Calculated properties

the gas-phase reaction CoCp(CO)2 + Si(OH)(OSiH3)3 → Co(OH)(CO)2 + Si(OSiH3)3(cyclo[CHCHCHCHCH]), second reactant: a molecular model of a lone silanol; surface modeled: silica | PBE0-D3(BJ)//ωB97X-D3(BJ) (remark: not checked against measurements) | heat of reaction ΔH at 298 K: 215.6 kJ/mol
the gas-phase protolysis W(OH)Cl4 + H2O → W(OH)2Cl3 + HCl | PBE0-D3(BJ)//ωB97X-D3(BJ) (remark: the same calculation in ωB97M-V missed its lab check on transition metals' reaction enthalpies; strong spin-orbit coupling is left out) | heat of reaction ΔH at 298 K: -2.6 kJ/mol
gas-phase ligand exchange between TaH2Cl3 and SiH4 to form TaH3Cl2 and SiH3Cl | PW6B95-D3(BJ)//ωB97X-D3(BJ) (remark: not checked against measurements) | heat of reaction ΔH at 298 K: 68.8 kJ/mol
reaction of WO(NH2)F3 with NH3 to form WO(NH2)2F2 and HF in the gas phase | PBE0-D3(BJ)//ωB97X-D3(BJ) (remark: the same calculation in ωB97M-V missed its lab check on transition metals' reaction enthalpies) | heat of reaction ΔH at 298 K: 38.4 kJ/mol
the gas-phase abstraction Cu(P(CH3)3)(acac) + O → Cu(CH3C(O)CHC(CH2)O)(P(CH3)3) + OH, acac: acetylacetonate | PBE0-D3(BJ)//ωB97X-D3(BJ) (remark: the same calculation in ωB97M-V missed its lab check on transition metals' reaction enthalpies) | heat of reaction ΔH at 298 K: -42.8 kJ/mol
the gas-phase protolysis CuCl + HBr → CuBr + HCl | ωB97M-V//ωB97X-D3(BJ) (remark: this method missed its lab check on transition metals' reaction enthalpies) | heat of reaction ΔH at 298 K: -23.8 kJ/mol | reaction free energy ΔG at 100 °C and 1 bar: -23.6 kJ/mol | reaction free energy ΔG at 200 °C and 1 bar: -23.5 kJ/mol | reaction free energy ΔG at 300 °C and 1 bar: -23.5 kJ/mol | reaction free energy ΔG at 400 °C and 1 bar: -23.4 kJ/mol
the gas-phase ligand exchange Ir(acac)(cod) + TiCl4 → Ir(cod)Cl + Ti(acac)Cl3, acac: acetylacetonate, cod: 1,5-cyclooctadiene | ωB97M-V//ωB97X-D3(BJ) (remark: not checked against measurements) | heat of reaction ΔH at 298 K: 41.2 kJ/mol | reaction free energy ΔG at 100 °C and 1 bar: 28.6 kJ/mol | reaction free energy ΔG at 200 °C and 1 bar: 25.5 kJ/mol | reaction free energy ΔG at 300 °C and 1 bar: 22.4 kJ/mol | reaction free energy ΔG at 400 °C and 1 bar: 19.3 kJ/mol
protolysis reaction RuF5(g) + (CH3)3CNH2(g) → Ru((CH3)3CNH)F4(g) + HF(g) | r²SCAN-D4//ωB97X-D3(BJ) (remark: the same calculation in ωB97M-V missed its lab check on transition metals' reaction enthalpies) | heat of reaction ΔH at 298 K: -103.8 kJ/mol
gas-phase oxidative addition Rh(C2H4)Cp + GeH4 → RhH(C2H4)(GeH3)Cp | PBE0-D3(BJ)//ωB97X-D3(BJ) (remark: the same calculation in ωB97M-V missed its lab check on transition metals' reaction enthalpies) | heat of reaction ΔH at 298 K: -170.0 kJ/mol
reaction of ScCl3 with CH3CH2OH to form Sc(CH3CH2O)Cl2 and HCl in the gas phase | CCSD(T)//ωB97X-D3(BJ) (remark: the same calculation in ωB97M-V missed its lab check on transition metals' reaction enthalpies) | heat of reaction ΔH at 298 K: 5.7 kJ/mol
gas-phase ligand exchange WO2Cl2 + Al(N(CH3)2)3 → WO2(N(CH3)2)Cl + Al(N(CH3)2)2Cl | PBE0-D3(BJ)//ωB97X-D3(BJ) (remark: not checked against measurements) | heat of reaction ΔH at 298 K: -75.7 kJ/mol
the gas-phase protolysis NbH3Cp2 + CH3OH → NbH3(CH3O)Cp + CpH | PBE0-D3(BJ)//ωB97X-D3(BJ) (remark: the same calculation in ωB97M-V missed its lab check on transition metals' reaction enthalpies) | heat of reaction ΔH at 298 K: 103.3 kJ/mol
the gas-phase protolysis Cu(hfac)(cod) + HCl → Cu(cod)Cl + Hhfac, Hhfac: hexafluoroacetylacetone (enol), cod: 1,5-cyclooctadiene, hfac: hexafluoroacetylacetonate | PBE0-D3(BJ)//ωB97X-D3(BJ) (remark: the same calculation in ωB97M-V missed its lab check on transition metals' reaction enthalpies) | heat of reaction ΔH at 298 K: 16.8 kJ/mol
reaction of SiH2FI with HF to form SiH2F2 and HI in the gas phase | ωB97M-V//ωB97X-D3(BJ) | heat of reaction ΔH at 298 K: -72.6 kJ/mol | reaction free energy ΔG at 100 °C and 1 bar: -70.6 kJ/mol | reaction free energy ΔG at 200 °C and 1 bar: -69.9 kJ/mol | reaction free energy ΔG at 300 °C and 1 bar: -69.2 kJ/mol | reaction free energy ΔG at 400 °C and 1 bar: -68.3 kJ/mol
addition reaction W((CH3)3CN)2(N(CH3)2)2 + NH3 → W((CH3)3CNH)((CH3)3CN)(N(CH3)2)2(NH2) in the gas phase | PW6B95-D3(BJ)//ωB97X-D3(BJ) (remark: not checked against measurements) | heat of reaction ΔH at 298 K: 0.4 kJ/mol
the gas-phase protolysis VOCl3 + CH3CH(CH3)OH → VO(CH3CH(CH3)O)Cl2 + HCl | r²SCAN-D4//ωB97X-D3(BJ) (remark: the same calculation in ωB97M-V missed its lab check on transition metals' reaction enthalpies) | heat of reaction ΔH at 298 K: -30.5 kJ/mol